According to r2SCAN+rVV10, GeS (Pmma) has an opaque-surface solar absorptance α_sol of 76 %, a T_vis of a 10 nm film of 83 %, a hyperbolic bandwidth of 0.00 eV and a mean imaginary part of the interband dielectric function from 800 to 2500 nm of 4.9.
According to r²SCAN, Ca2LaGaO (P4/mmm, tetragonal) has an opaque-surface solar absorptance α_sol of 55 %, a T_vis of a 10 nm film of 32 %, a hyperbolic bandwidth of 0.00 eV and a mean imaginary part of the interband dielectric function from 800 to 2500 nm of 18.
At the r²SCAN level, CaPd3S4 (Pm-3n, cubic) shows an opaque-surface solar absorptance α_sol of 58 %, a T_vis of a 10 nm film of 32 % and a mean imaginary part of the interband dielectric function from 800 to 2500 nm of 10.
According to r²SCAN, LiLuPtPb (F-43m) has an opaque-surface solar absorptance α_sol of 51 %, a T_vis of a 10 nm film of 18 % and a mean imaginary part of the interband dielectric function from 800 to 2500 nm of 12.
At the r2SCAN+U level, BiCoPdO6 (P-31c) shows an opaque-surface solar absorptance α_sol of 67 %, a T_vis of a 10 nm film of 61 %, a hyperbolic bandwidth of 0.00 eV and a mean imaginary part of the interband dielectric function from 800 to 2500 nm of 10.
At the r²SCAN level, SrCu2SeS (Cmcm, orthorhombic) shows an opaque-surface solar absorptance α_sol of 69 %, a T_vis of a 10 nm film of 50 %, a hyperbolic bandwidth of 0.00 eV and a mean imaginary part of the interband dielectric function from 800 to 2500 nm of 4.8.
According to r2SCAN+U+rVV10, titanium monofluoride (P3m1, trigonal) has an opaque-surface solar absorptance α_sol of 63 %, a T_vis of a 10 nm film of 50 %, a hyperbolic bandwidth of 0.00 eV and a mean imaginary part of the interband dielectric function from 800 to 2500 nm of 7.8.
At the r²SCAN level, YbMgF4 (C2/c, monoclinic) shows an opaque-surface solar absorptance α_sol of 95 %, a T_vis of a 10 nm film of 93 %, a hyperbolic bandwidth of 0.00 eV and a mean imaginary part of the interband dielectric function from 800 to 2500 nm of 0.38.
According to r2SCAN+rVV10, Bi4Te3 (R-3m, rhombohedral) has an opaque-surface solar absorptance α_sol of 37 %, a T_vis of a 10 nm film of 7 %, a hyperbolic bandwidth of 0.00 eV and a mean imaginary part of the interband dielectric function from 800 to 2500 nm of 26.
At the r²SCAN level, Sc4InSnN (Cmcm) shows an opaque-surface solar absorptance α_sol of 50 %, a T_vis of a 10 nm film of 32 %, a hyperbolic bandwidth of 0.00 eV and a mean imaginary part of the interband dielectric function from 800 to 2500 nm of 25.
At the r²SCAN level, ScNbAl4 (F-43m) shows an opaque-surface solar absorptance α_sol of 43 %, a T_vis of a 10 nm film of 15 % and a mean imaginary part of the interband dielectric function from 800 to 2500 nm of 33.
At the r2SCAN+U level, PuCm2O6 (P-3m1, trigonal) shows an opaque-surface solar absorptance α_sol of 77 %, a T_vis of a 10 nm film of 66 %, a hyperbolic bandwidth of 0.02 eV and a mean imaginary part of the interband dielectric function from 800 to 2500 nm of 3.1.
According to r²SCAN, Ti2Si (P63/mmc, hexagonal) has an opaque-surface solar absorptance α_sol of 43 %, a T_vis of a 10 nm film of 21 %, a hyperbolic bandwidth of 0.00 eV and a mean imaginary part of the interband dielectric function from 800 to 2500 nm of 47.
According to r²SCAN, CaPb2PtO6 (Cmmm, orthorhombic) has an opaque-surface solar absorptance α_sol of 75 %, a T_vis of a 10 nm film of 65 %, a hyperbolic bandwidth of 0.00 eV and a mean imaginary part of the interband dielectric function from 800 to 2500 nm of 5.2.
According to r²SCAN, ordered Ag2Te0.5S0.5 (C2/c, monoclinic) has an opaque-surface solar absorptance α_sol of 67 %, a T_vis of a 10 nm film of 45 %, a hyperbolic bandwidth of 0.00 eV and a mean imaginary part of the interband dielectric function from 800 to 2500 nm of 4.2.
At the r²SCAN level, ZrAuAl (P-62m, hexagonal) shows an opaque-surface solar absorptance α_sol of 45 %, a T_vis of a 10 nm film of 20 %, a hyperbolic bandwidth of 0.00 eV and a mean imaginary part of the interband dielectric function from 800 to 2500 nm of 34.